Calculated properties

thermal ALD of Ru on Ru(0001) from RuCp2, then O2, then H2, doses: 10 Pa for 2 s then 100 Pa for 10 s then 100 Pa for 10 s, with 5 s purges by a mean-field microkinetic model on r²SCAN+rVV10//rev-vdW-DF2 (worse than guessing on published processes) (remark: this model missed its lab check; the model has no sink for the precursor's carbon, so any that stays limits growth) => onset temperature of the ALD window in a scan from 50 to 400 °C 250 °C